Simulation summary

According to r2SCAN+rVV10, tetragonal (P42/nmc) HfO2 with Ce on 12.5% of the cation sites (clamped to the polar phase's (001) plane at +2% biaxial strain, in its own lowest orientation, one quasi-random Hf28Ce4O64 cell) (remark: not checked against measurements; the tetragonal cell is distorted, and is tetragonal only on average) has a smallest of the three pseudocubic lattice parameters of 5.144 angstrom, an intermediate-length cell edge in the pseudocubic setting of 5.174 angstrom and a long-axis lattice parameter of the pseudocubic cell of 5.378 angstrom.
According to PBEsol + Boltzmann transport with a constant mean free path, Hf3Au2Al [Fd-3m] (r2SCAN structure) (remark: the same calculation in r2SCAN missed its lab check) has a single-band carrier concentration at 295 K from the absolute value of the mean R_H of 0.982 ×10²² cm⁻³ and a Hall mobility per nm of mean free path at 295 K of 2.08 cm²/Vs.